{"compound": "tetragonal B2PSb", "space_group": "No. 115", "system": "+1.12% shear strain between [110] and [001]", "method": "LDA", "strain energy Es [meV atom⁻¹]": 0.735, "shear component of the stress tensor [GPa]": 1.494}
{"compound": "monoclinic NaAlSe2", "space_group": "No. 5", "system": "+2.4% uniaxial strain along [010]", "method": "PBEsol", "strain energy Es [meV atom⁻¹]": 1.195, "σ (uniaxial, tension positive) [GPa]": 0.430}
{"compound": "CuBS2", "space_group": "I-42d", "system": "+1.5% biaxial strain in the (100) plane", "method": "WC", "strain energy Es [meV atom⁻¹]": 3.267, "half-trace of the in-plane stress tensor (compression negative) [GPa]": 2.650}
{"compound": "orthorhombic AgAlTe2", "space_group": "No. 31", "system": "-1.6% biaxial strain in the (100) plane", "method": "SCAN+rVV10", "strain energy Es [meV atom⁻¹]": 3.950, "half-trace of the in-plane stress tensor (compression negative) [GPa]": -1.176}
{"compound": "hexagonal diamond Si", "space_group": "No. 194", "system": "+1.5% biaxial strain in the (0001) plane", "method": "PBEsol", "strain energy Es [meV atom⁻¹]": 6.080, "half-trace of the in-plane stress tensor (compression negative) [GPa]": 3.224}
{"compound": "rhombohedral GeC", "space_group": "No. 166", "system": "-1.5% biaxial strain in the (10-10) plane", "method": "GFN1-xTB (tight binding)", "strain energy Es [meV atom⁻¹]": 6.474, "half-trace of the in-plane stress tensor (compression negative) [GPa]": -5.501}
{"compound": "tetragonal NaAgAl2S4", "space_group": "No. 82", "system": "+2% biaxial strain in the (001) plane", "method": "N12", "strain energy Es [meV atom⁻¹]": 2.288, "half-trace of the in-plane stress tensor (compression negative) [GPa]": 0.891}
{"compound": "tetragonal ordered Sc0.5Al0.5N", "space_group": "No. 123", "system": "+3.6% biaxial strain in the (001) plane", "method": "LDA", "strain energy Es [meV atom⁻¹]": 34.66, "half-trace of the in-plane stress tensor (compression negative) [GPa]": 14.39}
{"compound": "rhombohedral FrLuSe2", "space_group": "No. 166", "system": "-0.8% biaxial strain in the (10-10) plane", "method": "PET-MAD-S 1.6 (machine-learned potential)", "strain energy Es [meV atom⁻¹]": 0.918, "half-trace of the in-plane stress tensor (compression negative) [GPa]": -0.587}
{"compound": "hexagonal Al5C3N", "space_group": "No. 186", "system": "+1.5% biaxial strain in the (10-10) plane", "method": "PBEsol", "strain energy Es [meV atom⁻¹]": 5.634, "half-trace of the in-plane stress tensor (compression negative) [GPa]": 5.206}
{"compound": "rhombohedral Li2NaInCl6", "space_group": "No. 146", "system": "-0.8% biaxial strain in the (10-10) plane", "method": "r²SCAN", "strain energy Es [meV atom⁻¹]": 0.442, "half-trace of the in-plane stress tensor (compression negative) [GPa]": -0.403}
{"compound": "hexagonal ordered Ba0.5Ca0.5As", "space_group": "No. 187", "system": "-2% uniaxial strain along [1-100]", "method": "PBEsol", "strain energy Es [meV atom⁻¹]": 2.169, "σ (uniaxial, tension positive) [GPa]": -1.092}
{"compound": "φ-AgIn2", "space_group": "No. 140", "system": "-4.5% biaxial strain in the (110) plane", "method": "PBEsol", "remark": "doubtful", "strain energy Es [meV atom⁻¹]": 20.73}
{"compound": "hcp Ir", "space_group": "P63/mmc", "system": "+2.4% biaxial strain in the (11-20) plane", "method": "PET-OMat-S (machine-learned potential)", "strain energy Es [meV atom⁻¹]": 29.71, "half-trace of the in-plane stress tensor (compression negative) [GPa]": 13.33}
{"compound": "tetragonal B2PAs", "space_group": "No. 115", "system": "-2.4% uniaxial strain along [100]", "method": "rMS-RPBEl", "strain energy Es [meV atom⁻¹]": 8.482, "σ (uniaxial, tension positive) [GPa]": -8.901}
{"compound": "ilmenite-type LiNbO3", "space_group": "No. 148", "system": "+0.5% biaxial strain in the (0001) plane", "method": "r²SCAN", "strain energy Es [meV atom⁻¹]": 0.567, "half-trace of the in-plane stress tensor (compression negative) [GPa]": 1.621}
{"compound": "trigonal InAuNiSn", "space_group": "No. 156", "system": "+1.5% biaxial strain in the (11-20) plane, other dimensions held", "method": "PET-OMat-S (machine-learned potential)", "strain energy Es [meV atom⁻¹]": 5.180, "half-trace of the in-plane stress tensor (compression negative) [GPa]": 2.632}
{"compound": "orthorhombic K2Li4BiSb", "space_group": "No. 25", "system": "-1.5% uniaxial strain along [001]", "method": "MACE-MPA-0 (machine-learned potential)", "strain energy Es [meV atom⁻¹]": 0.274, "σ (uniaxial, tension positive) [GPa]": -0.206}
{"compound": "trigonal Sn3S5Se", "space_group": "No. 157", "system": "+1.5% biaxial strain in the (0001) plane", "method": "PET-OMAD-S+D3(BJ) (machine-learned potential)", "strain energy Es [meV atom⁻¹]": 3.883, "half-trace of the in-plane stress tensor (compression negative) [GPa]": 1.883}
{"compound": "orthorhombic Ti2VMoN2", "space_group": "No. 44", "system": "-2% uniaxial strain along [001]", "method": "MACE-MPA-0 (machine-learned potential)", "strain energy Es [meV atom⁻¹]": 1.594, "σ (uniaxial, tension positive) [GPa]": -2.147}
{"compound": "β-Y2Si2O7", "space_group": "C2/m", "system": "+1.5% biaxial strain in the (100) plane", "method": "PET-OMAD-S (machine-learned potential)", "strain energy Es [meV atom⁻¹]": 3.272, "half-trace of the in-plane stress tensor (compression negative) [GPa]": 2.724}
{"compound": "K3P", "space_group": "P63/mmc", "system": "+3.6% biaxial strain in the (0001) plane, other dimensions held", "method": "PBEsol", "strain energy Es [meV atom⁻¹]": 9.952, "half-trace of the in-plane stress tensor (compression negative) [GPa]": 1.207}
{"compound": "trigonal LiI", "space_group": "No. 164", "system": "+1% uniaxial strain along [1-100], other dimensions held", "method": "rVV10", "strain energy Es [meV atom⁻¹]": 0.213, "σ (uniaxial, tension positive) [GPa]": 0.211}
{"compound": "monoclinic Ge3Si6C", "space_group": "No. 8", "system": "-1.5% uniaxial strain along [001]", "method": "MACE-MPA-0 (machine-learned potential)", "strain energy Es [meV atom⁻¹]": 1.929, "σ (uniaxial, tension positive) [GPa]": -2.192}
{"compound": "triclinic Lu3CuO6", "space_group": "No. 2", "system": "+3% uniaxial strain along [100]", "method": "r²SCAN", "strain energy Es [meV atom⁻¹]": 5.726, "σ (uniaxial, tension positive) [GPa]": 4.913}
{"compound": "tetragonal ordered Mg0.5Hg0.5Se", "space_group": "No. 122", "system": "-1% uniaxial strain along [001]", "method": "TM", "strain energy Es [meV atom⁻¹]": 0.175, "σ (uniaxial, tension positive) [GPa]": -0.199}
{"compound": "monoclinic Cd2HgSeTe2", "space_group": "No. 8", "system": "+3.38% shear strain between [001] and [010]", "method": "Stillinger-Weber (force field)", "strain energy Es [meV atom⁻¹]": 2.755, "shear component of the stress tensor [GPa]": 0.817}
{"compound": "tetragonal Ga4BAs5", "space_group": "No. 119", "system": "+2% uniaxial strain along [100]", "method": "r2SCAN+D4", "strain energy Es [meV atom⁻¹]": 3.453, "σ (uniaxial, tension positive) [GPa]": 2.653}
{"compound": "Cd2Hg2ZnS5", "space_group": "I-4m2", "system": "-1.5% biaxial strain in the (001) plane, other dimensions held", "method": "Stillinger-Weber (force field)", "strain energy Es [meV atom⁻¹]": 5.464, "half-trace of the in-plane stress tensor (compression negative) [GPa]": -2.520}
{"compound": "tetragonal Pb4S2SeTe", "space_group": "No. 99", "system": "+4.5% uniaxial strain along [100]", "method": "r²SCAN", "strain energy Es [meV atom⁻¹]": 9.962, "σ (uniaxial, tension positive) [GPa]": 2.404}
{"compound": "trigonal BaLuO6I", "space_group": "No. 149", "system": "+2% biaxial strain in the (0001) plane", "method": "MACE-MPA-0 (machine-learned potential)", "strain energy Es [meV atom⁻¹]": 8.409, "half-trace of the in-plane stress tensor (compression negative) [GPa]": 3.832}
{"compound": "orthorhombic SnO2", "space_group": "No. 61", "system": "+0.5% biaxial strain in the (001) plane", "method": "rigid-ion Morse (force field)", "strain energy Es [meV atom⁻¹]": 0.585, "half-trace of the in-plane stress tensor (compression negative) [GPa]": 1.641}